* Co4Pt4Ni [I4/mmm], (100) surface, 7.9 Å film: vdW-DF-C09 DOS within ~0.2 eV of EF 1.197 states/eV per atom, degree of spin polarisation around EF -52.02 %, largest local magnetic moment (spin contribution) 1.992 μ_B
* InGa6P7 [P1]: r2SCAN a-axis lattice constant 5.517 Å, cell length b 6.750 Å, c-axis lattice parameter 8.722 Å
* orthorhombic Nb4Cr4CN3 [Amm2], Cl substituting for N (site 2 of 2), 1 out of 6: r2SCAN a-axis lattice constant 3.061 Å, cell length b 6.136 Å, c-axis lattice parameter 14.98 Å, average distance from the impurity site to the 6 nearest atoms 2.390 Å, lattice volume change on a per-atom basis 4.580 %
* tetragonal Sc2RuNi [P4/mmm]: r2SCAN cell volume per atom 16.0 A^3/atom
* B20 PtAl [P213], Ag substituting for Pt, 1 in 16: PET-OMat-S (machine-learned potential) substitution energy 1.68 eV
* rhombohedral ordered Ba0.5Ca0.5 [R-3m]: AM05 DOS within ~0.4 eV of EF 1.317 states/eV per atom
* rhombohedral Mg4Pd3 [R-3], neutral Pd vacancy, supercell size: 28 atoms: r2SCAN (remark: doubtful) DOS within ~0.4 eV of EF 0.370 states/eV per atom
* tetragonal ordered Hf0.8Zr0.2C(001) surface [I4/m], thickness t = 9.2 Å: PBEsol work function φ 4.01 eV